Simulation summary

Crystal  System  Method  Remark  Minimum energy thermochemically required for the reaction at 0 K [eV]
formation of AlBr3⁻ and neutral AlBr3 by DEA to gaseous [AlBr3]2  -  B2GP-PLYP-D3(BJ)//ωB97X-D3(BJ)  not checked against measurements  -0.19
the gas-phase dissociative electron attachment e⁻ + TeCl(NH2) → Te(NH2) + Cl⁻  -  CCSD(T)//ωB97X-D3(BJ)  not checked against measurements  -0.78
the gas-phase ion-pair formation e⁻ + MoCl(CO) → Mo(CO)⁺ + Cl⁻ + e⁻  -  CCSD(T)//ωB97X-D3(BJ)  not checked against measurements  7.58
Br⁺ fragment ion production via e⁻ + PCl2Br → PCl2 + Br⁺ + 2e⁻ in the gas phase  -  r2SCAN-D4//ωB97X-D3(BJ)  not checked against measurements  14.43
gas-phase dissociative electron attachment e⁻ + Si(iPr)3 → Si(iPr)2⁻ + iPr  -  ωB97M-V//ωB97X-D3(BJ)  not checked against measurements  1.65
gas-phase dissociative ionization e⁻ + Cu(OH)(dmap) → Cu(OH)⁺ + dmap + 2 e⁻  dmap: 1-dimethylamino-2-propoxo  r2SCAN-D4//ωB97X-D3(BJ)  not checked against measurements  12.51
gas-phase DEA reaction Zr(O)H + e⁻ → ZrH + O⁻  -  ωB97M-V//ωB97X-D3(BJ)  not checked against measurements; unsure, as CCSD(T) disagrees; a ground state's spin is unsure  6.40
the gas-phase dissociative electron attachment e⁻ + RuCp(allyl)(CO) → Ru(allyl)(CO) + Cp⁻  -  ωB97M-V//ωB97X-D3(BJ)  not checked against measurements  2.50
dissociative electron capture by SeF to give Se + F⁻ in the gas phase  -  r2SCAN-D4//ωB97X-D3(BJ)  not checked against measurements  0.20
gas-phase electron–WCl5 collision process yielding the WCl4⁺ fragment ion, a neutral Cl atom and 2 free electrons  -  r2SCAN-D4//ωB97X-D3(BJ)  not checked against measurements  10.88
polar dissociation of an isolated GeHI3 molecule to GeI3⁺ and H⁻ by electron impact  -  CCSD(T)//ωB97X-D3(BJ)  not checked against measurements  9.84
the gas-phase ion-pair formation e⁻ + [InCl3]2 → InCl3⁺ + InCl3⁻ + e⁻  -  ωB97M-V//ωB97X-D3(BJ)  not checked against measurements  9.89